Al$_{2}$N$_{6}$Sc$_{3}$Y (Pm, monoclinic); HSE06 hybrid DFT (remark: doubtful: it includes the strain energy of another functional's geometry); ΔH$_{mix}$ relative to YSc$_{5}$N$_{6}$ (P2/m) and YAl$_{5}$N$_{6}$ (P2/m) 84.77 meV per atom